We ran GFN1-xTB (tight binding) on Ge1 Si5 [#156] (+2.25% biaxial strain in the (0001) plane, other dimensions held) and found that its energy relative to the unstrained cell is 12.94 meV/atom and its mean in-plane stress, positive in tension is 3.826 GPa.
We ran PET-OMat-S (machine-learned potential) on corundum-type In2O3 [R-3c] (-3% uniaxial strain along [0001]) and found that its energy relative to the unstrained cell is 5.206 meV/atom and its uniaxial stress, positive in tension is -4.208 GPa.